DFT-LDA predicts that ordered Cd0.6Zn0.4S [I4/mmm] has an E_f of -0.64 eV atom⁻¹.
MACE-MPA-0 (machine-learned potential) predicts that LuYHg6 [R-3m] has an E_f of -0.28 eV atom⁻¹.
DFT-LDA gives TaWMoP3 [Cm] (remark: doubtful: it includes the strain energy of another functional's geometry) an E_f of -0.74 eV atom⁻¹.
GGA-PBE gives TiSiC2 [P3m1] (P3m1 order with 38% unlike pairs) an E_f of -0.15 eV atom⁻¹.
DFT-LDA predicts that ordered Sn0.75Ge0.25 [C2/m] has an E_f of 0.14 eV atom⁻¹.
GGA-PBEsol gives ordered Ge0.75Si0.25 [C2/m] an E_f of 0.02 eV atom⁻¹.
rev-vdW-DF2 gives MoVS3Se [P3m1] (remark: doubtful: it includes the strain energy of another functional's geometry) an E_f of -0.95 eV atom⁻¹.
GGA-PBE predicts that ZrMoN2 [P3m1] (remark: doubtful: it includes the strain energy of another functional's geometry) has an E_f of -0.65 eV atom⁻¹.
MACE-MPA-0 (machine-learned potential) gives the cadmium zinc oxide CdZn5O6 [Cm] an E_f of -1.48 eV atom⁻¹.
PET-OMat-S (machine-learned potential) predicts that intermetallic Ag3CuNi2Sn2 [Amm2] has an E_f of 0.06 eV atom⁻¹.
PET-MAD-S 1.6 (machine-learned potential) predicts that MoSeTe [Pmn21] has an E_f of -0.25 eV atom⁻¹.
GGA-PBE gives the gold copper manganese antimonide AuCuMn2Sb2 [Cm] an E_f of 0.06 eV atom⁻¹.
GGA-PBEsol gives ordered Sn0.25Ge0.5Si0.25O2 [Imm2] (remark: doubtful: it includes the strain energy of another functional's geometry) an E_f of -1.97 eV atom⁻¹.
PET-OMat-S (machine-learned potential) gives delafossite TaAgN2 an E_f of -0.52 eV atom⁻¹.
GGA-PBE gives intermetallic NiCuAl [Pmmm] (remark: doubtful: it includes the strain energy of another functional's geometry) an E_f of 0.15 eV atom⁻¹.
MACE-MPA-0 (machine-learned potential) predicts that NbTaSrBa3O9 [P3m1] has an E_f of -3.06 eV atom⁻¹.